Computed values

According to r2SCAN, DyLi₇S₅ (P3m1, No. 156) has a volume of 18 Å³ per atom.